DFT results

| formula | symmetry | case | theory | ⟨d_NN⟩ [angstrom] | film thickness measured between the outermost atomic centers [angstrom] | separation of the closest pair of atoms [angstrom] |
|---|---|---|---|---|---|---|
| FeCo2B(010) surface | Pnma | 6.5 Å film | DFT (PBEsol) | 2.000 | 5.524 | 1.958 |
| Sc2VC2(010) surface | C2/c | 9.7 Å film | DFT (r2SCAN) | 2.078 | 9.327 | 1.940 |
| ordered Cd0.2Hg0.4Zn0.4Te(100) surface | C2 | 5.0 Å film | hybrid DFT (HSE06) | 2.617 | 4.557 | 2.511 |
| Hf2PtNiSi2(11-20) surface | R3m | 6.3 Å film | DFT (r2SCAN) | 2.433 | 4.336 | 2.345 |
| cubic Zr2C | Fd-3m | (001) surface, 4.7 Å film | DFT (r2SCAN) | 2.276 | 2.392 | 2.268 |
| WCo5Al4(110) surface | P4/mmm | 7.8 Å film | DFT (r2SCAN) | 2.421 | 6.203 | 2.372 |
| SmCu2Sn2 | P4/nmm | (100) surface, 6.6 Å film | DFT (PBEsol) | 2.657 | 5.150 | 2.436 |
| In2GaP2Sb(010) surface | Imm2 | 6.3 Å film | hybrid DFT (HSE06) | 2.482 | 4.416 | 2.398 |
| Mg4Pt2GaSi(11-20) surface | P-6m2 | 10.8 Å film | DFT (r2SCAN) | 2.607 | 9.030 | 2.329 |
| SrY2F8(001) surface | C2 | 5.1 Å film | hybrid DFT (HSE06) | 2.201 | 5.203 | 2.098 |
| Ca5Pb3(10-11) surface | P63/mcm | 5.2 Å film | DFT (r2SCAN) | 3.159 | 4.458 | 3.102 |
| MgY2GeO6(11-20) surface | R-3 | 8.1 Å film | hybrid DFT (HSE06) | 1.945 | 7.321 | 1.798 |